| crystal | case | theory | remark | result |
|---|---|---|---|---|
| wurtzite CdS | Re_Cd defect, using elemental reference phases for the atomic chemical potentials | HSE06 hybrid DFT | a hybrid suits this metal reservoir poorly; not checked against measurements | defect formation energy E^f for a mid-gap Fermi level 3.20 eV; equilibrium charge state for a mid-gap Fermi level 1 e; E_f(q = +3, EF = E_VBM) 0.69 eV; E_f(q = +2, EF = E_VBM) 1.12 eV; E_f(q = +1, EF = E_VBM) 2.08 eV; E_f(q = 0, EF = E_VBM) 3.99 eV |
| one Nb atom on free-standing monolayer 1T-PtSe2 with one Pt vacancy | - | RPBE on r²SCAN+rVV10 geometries | the same calculation in r2SCAN+rVV10 missed its lab check; may not be converged | saddle-point energy for passing through, measured from the free-atom limit -3.65 eV |
| Ge(100)-(2×1) surface made up of H–Ge–Ge–OH dimers with all OH groups on one side of the row | band of the bend of OH bonded to Ge (the lower in wavenumber of 2 such; one mode per cell) at the reacting site after the step O-H* + SiMe3(NMe2) → O-SiMe3* + HNMe2, simulation cell of 1.3 nm² | r²SCAN+rVV10 | not checked against measurements; the product may have lower forms | IR intensity per cell from the dynamic dipole normal to the surface 31 km/mol |
| amorphous HfO2 | one triplet O2 molecule, at one cell's lowest site, centred 2.08 Å from the nearest atom of the undisturbed glass, closest contact O to O 2.29 Å | rev-vdW-DF2 on r²SCAN+rVV10 geometries | not checked against measurements; a learned potential made the glass; bonds of the glass change; the search can miss sites where the gas takes an electron or reacts; the gas is partly an ion, which semilocal DFT favours | gas insertion energy E_ins (w.r.t. the free gas, negative for binding) 1.12 eV |
| product complex of the gas-phase protolysis Rh(EtCp)(cod) + N2H4 → Rh(NH2NH)(cod) + EtCpH | singlet; EtCpH: 1-ethylcyclopentadiene, cod: 1,5-cyclooctadiene | r²SCAN-D4//ωB97X-D3(BJ) | not checked against measurements | ΔH_298 with respect to the isolated reactants 66.1 kJ/mol |
| amorphous ternary oxide containing gallium and zinc in a mole ratio of 1 to 1 | Ga atom (bonded to 5 O; 2.94 Å from the defect) at interstitial H (charge -1; as a hydroxyl; nearest metals Zn at 2.3 Å, Zn at 2.4 Å, Ga at 2.6 Å, Zn at 2.9 Å and Ga at 2.9 Å) | HSE06 on r²SCAN geometries | such values missed their lab check; a learned potential made the glass; metals trap two of the electrons; includes a lasting rearrangement of the glass | ⁷¹Ga quadrupolar coupling constant C_Q 15.2 MHz |
| interfacial S replacing Si in the CSL-matched interface of Ru(0001) with B20 CoSi(001) | areal solute density 1/0.96 nm⁻², commensurate 5:15 surface cells, θ = 11.6°, ε(Ru) = 2.5%, -1.4% | DFT (PBEsol) | the same calculation in r2SCAN missed its lab check; an idealized interface, with no sites tried inside the Ru; the interface was relaxed in a higher electronic state; the conductor would break within itself first | effect of solute on work of separation, per solute atom, Rice-Wang (positive = cohesion-enhancing, negative = embrittling), Ru-side fracture surface carrying the solute -0.99 eV |
| (001) SnF4 | ligand transfer F* + BCl3 → Cl* + BFCl2, which hands Cl to a top Sn atom (originally bonded to 6 F; already with 1 Cl in place of as many F), cell area 1.65 nm² | RPBE//r²SCAN+rVV10 | not checked against measurements; the product has a lower form | ΔE (separated reactants → separated products) 0.48 eV; energy of the desorbed gaseous product relative to its adsorbed state -0.34 eV |
| H_i near the SiO2/Si0.5Ge0.5(001) interface, Si0.5Ge0.5 strained to Si | site in a-SiO2 at 0.4 Å from interface no. 2, coordinated by 1 Si in the +1 state and by 1 Si in the -1 state | HSE06 hybrid DFT | one site in one model; its depth differs with its charge | total spin moment in charge state +1 0.00 μ_B; closest-neighbor bond length of the H atom, to Si, charge state +1 1.459 Å; net atomic charge on the H atom from IAO population analysis, charge state +1 -0.13 e |
| amorphous In-Ga-Zn oxide (In:Ga:Zn = 2:1:3) | O atom (bonded to 1 In, 2 Ga and 1 Zn; 3.05 Å from the defect) at interstitial H (charge -1; as a hydroxyl; nearest metals Zn at 2.3 Å, In at 2.5 Å, Zn at 2.6 Å, In at 2.8 Å and In at 2.8 Å) | r2SCAN meta-GGA | not checked against measurements; a learned potential made the glass; it may ionize in a larger cell; metals trap two of the electrons, and in HSE06 such forms are almost never as stable as charge +1; without the cell's charged background, about 0.2 eV higher per unit of positive charge; with the core hole its sign may differ | initial-state oxygen 1s core-electron binding energy minus its mean value in the film without defects 0.78 eV; O 1s binding energy shift in the initial-state approximation, relative to the same atom without the defect 0.11 eV |
| bare Ti(0001) | ordered monolayer of the phosphonic acid C10H6F17O3P (R-PO(OH)2 → RPO3H* + ½ H2, R = 1H,1H,2H,2H-perfluorodecyl) | r²SCAN+rVV10 on rev-vdW-DF2 geometries | this kind of calculation missed its lab check; r2SCAN+rVV10's magnetism here may be an artefact; at one density or more, a packing with broken molecules is lower, so the layer may not last; at one density or more, without spin, though the layer may be magnetic; at one density or more, a packing that reacted further is lower, so the layer may not last | optimal packing density among 2.25, 2.69 and 3.37 (lowest energy per molecule) 2.25 molecules/nm² |
| CH3CH(CH3)OH adsorbed on Mo(110) precovered with 5.3 Br per nm² | 1.12 nm² cell | optB88-vdW//rev-vdW-DF2 | the same calculation in rev-vdW-DF2 missed its lab check on clean surfaces; the layer rearranges into a higher form than its reference, and a lower one may exist | E_ads (negative if bound) -0.89 eV; E_ads − E_ads(clean surface), positive if weaker 0.19 eV |
| gaseous tBuCl | name: tert-butyl chloride | binary-encounter-Bethe (BEB) theory on G0W0 levels//ωB97X-D3(BJ) | not checked against measurements | electron energy at the peak of the ionisation cross section 72 eV |
| aqueous reaction of the HF2⁻ ion with TaO(OH)2-NHTaO(OH)2 (a model cluster for the oxidised surface of tantalum nitride) that breaks the Ta–N bond | 3 additional explicit H₂O, etchant at 1 mol L⁻¹, path starting with binding of the new group at the metal center | ωB97M-V/SMD//B3LYP-D4 | this method missed its lab check; includes the metal's uptake of water; the metal may hold too few waters; forms with a further bridge, which can be much lower, were left out | electronic energy ΔE of the first TS (formation of the tantalum-fluorine bond) with the isolated reactants as zero -177.1 kJ/mol; ΔE_elec(separated reactants → IM1, bond unbroken, new metal-bound group other than H2O) -249.6 kJ/mol; relative electronic energy of TS2 (Ta-F forming and H transfer) vs. separated reactants -204.1 kJ/mol; ΔE_elec (separated reactants → Int2, bond intact, new metal-bound group other than H2O) -277.6 kJ/mol; electronic energy of TS3 (Ta-N bond cleavage) relative to the separated reactants -227.2 kJ/mol |
| beta-Ga2O3 | Mo_Ga defect, Ga site in a shell of 4 O, mean radius 1.84 Å, charge states +3 and +2 with net moments of 0 μB and 1 μB respectively, the +2 state being metastable | HSE06 hybrid DFT | such energies were too low in their lab check | vertical emission energy for radiative electron capture at charge state +3 1.21 eV; E_abs for electron photoemission to the conduction band from q = +2 (vertical) 3.72 eV |
| amorphous ternary oxide containing indium and zinc in a mole ratio of 1 to 5 | O atom (bonded to 2 In and 2 Zn at 1.97 to 2.25 Å), defect-free quenched configuration #5 | r2SCAN meta-GGA | such values missed their lab check; a learned potential made the glass | ¹⁷O quadrupole coupling constant (C_Q) 0.93 MHz; electric field gradient asymmetry parameter 0.10 |